Calculated properties

Ir5Sn7 (I4mm) | r2SCAN | plasma energy ħω_p: 2.68 eV | RMS Fermi velocity: 3.94 ×10⁵ m/s | product of resistivity and mean free path: 29.2 ×10⁻¹⁶ Ω m² | ħω_p,min: 2.21 eV | maximum Drude plasma frequency: 2.88 eV | product of bulk resistivity and mean free path (ρ0λ) along the optimal axis: 25.9 ×10⁻¹⁶ Ω m²